Simulation summary

| Formula | Space group | System | Functional | Result |
|---|---|---|---|---|
| Mg6CdO7 | R-3m | - | GGA-PBEsol | ρ 4.451 g/cc; average nearest-neighbor distance 2.129 Å; lattice parameter a 3.022 Å; c-axis length 52.40 Å; mean Cd-site bond distance (CN = 6) 2.312 Å |
| hcp elemental silver | P63/mmc, #194 | (0001) in-plane biaxial strain of -3.6%, no out-of-plane cell relaxation | GGA-PBEsol | mean density of states in a window of roughly ±0.2 eV centred on EF 0.287 states/eV per atom; average electron speed at the Fermi level 13.28 10⁵ m/s |
| perovskite MgGeO3 | Pnma | +3% uniaxial strain along [001] | PBE+D3 | hole conductivity effective mass (directional harmonic mean) 1.276 m_e; elastic strain energy 7.035 meV atom⁻¹; σ (uniaxial, tension positive) 7.553 GPa |
| Sr3Hf2ZrO9 | P4/mmm | +3% biaxial strain in the (001) plane, other dimensions held | r2SCAN meta-GGA | CBM effective mass 0.57 m_e |
| Mn4Al13Si4 | F-43m, #216 | - | GGA-PBE | net magnetization 0.07 Bohr magnetons per atom |
| RuNbO4 | Cmmm, #65 | (100) in-plane biaxial strain of +2.4%, no out-of-plane cell relaxation | PET-OMat-S (machine-learned potential) | elastic strain energy 22.21 meV atom⁻¹; ⟨σ∥⟩ (tension positive) 12.08 GPa |
| Nb5CN4 | R-3m, #166 | - | GGA-PBEsol | mean density of states in a window of roughly ±0.2 eV centred on EF 0.484 states/eV per atom |
| K2TaNbO6 | P4/mmm, #123 | +1.2% uniaxial strain parallel to [001] | PET-OMat-S (machine-learned potential) | volume 13.3 Å³/atom |